{"formula": "Mo(C₂H₅)F₄(ads) → MoF₄(ads) + C₂H₅(ads) on Mo(110)", "xc": "rev-vdW-DF2", "remark": "DFT didn't follow the whole path", "d(Mo–C) at the transition state for the bond being cleaved [Å]": 2.31, "TS imaginary mode frequency with a frozen slab (absolute value) [cm^-1]": 141, "Bader charge on the adsorbate in the transition state (net) [e]": -1.48, "zero-point energy correction to the forward activation energy [eV]": -0.03}